First-principles data

orthorhombic Ta2Mo [Fmmm] / DFT (PBE) / a-axis length 3.243 Å / cell length b 4.734 Å / lattice parameter c 13.59 Å / mass density 14.58 g/cm^3 / average nearest-neighbour interatomic distance 2.739 Å / smallest interatomic separation 2.739 Å
trigonal SnSi5C4Ge2 [P3m1] / r2SCAN meta-GGA / density of electronic states g(E) within roughly 0.4 eV on either side of the Fermi level 0.165 states/eV per atom
Si4Ge3C [P-43m], As substituting for Ge, 1 in 24 / GFN1-xTB (tight binding) / density of electronic states g(E) within roughly 0.4 eV on either side of the Fermi level 0.134 states/eV per atom
monoclinic ordered In0.25Al0.75N(010) surface [Cm], 8.0 Å film / HSE06@PBE / electron affinity χ 3.48 eV
2H-tin disulfide / PBE+D3(BJ) / conduction-band effective mass 0.39 m₀
rhombohedral Ca2F3Cl [R3m] / WC (remark: doubtful: it includes the strain energy of another functional's geometry) / ΔE_f -3.70 eV/atom
Sb4S3Te3, sheet / optB88-vdW / electron affinity χ 4.93 eV
monoclinic GeSi2N4(010) surface [P21/m], 4.4 Å film / PBE+D3 / electron affinity χ 5.24 eV
rhombohedral Sr2Ir3O8 [R-3m] / DFT (PBE) (remark: doubtful: it includes the strain energy of another functional's geometry) / ΔE_f -1.52 eV/atom
HfNbSe4, sheet / MS2 / workfunction 5.12 eV
tetragonal Sc2Au2SnGe [P-4m2] / SCAN / atomic volume 20.9 Å^3/atom
ScInGa2O6 [P-3m1] / SevenNet-l3i5 (machine-learned potential) / bulk modulus B_0 171 GPa
orthorhombic palladium monosilicide(100) surface, 8.3 Å film / DFT (PBE) / workfunction 4.87 eV
B3 aluminum antimonide, neutral antisite Sb on the Al sublattice, 32-atom cell, Sb-rich / DFT (PBE) / ΔE_f 1.33 eV
β-cobalt(001) surface, 14.0 Å film / DFT (PBEsol) / density of electronic states g(E) within roughly 0.2 eV on either side of the Fermi level 1.159 states/eV per atom / spin polarization P close to the Fermi level -74.24 % / maximum local spin moment 1.799 μB
Al2In2PAs2Sb [Pmm2] / MACE-MPA-0 (machine-learned potential) / bulk modulus B_0 62 GPa